With SCAN0, we obtain for a tin-on-germanium substitution (9-fold site) in Ge5 Pt5 Ta4 in P1 (1 out of 10) a calculated largest gap near E$_{F}$ of 2.439 eV and a calculated highest occupied to lowest unoccupied eigenvalue gap of 2.439 eV.
As measured, undoped GeO2 (hexagonal, quartz type, P3121) has a band gap of 6.6 eV. With HISS, we obtain for Ir substituting for Ge in α-quartz GeO2 in P3121 (1 in 9) a calculated largest gap near E$_{F}$ of 3.483 eV, a calculated highest occupied to lowest unoccupied eigenvalue gap of 3.483 eV, a total spin magnetic moment of the cell of 1 μ_B and a largest on-site spin moment of 0.508 μ_B.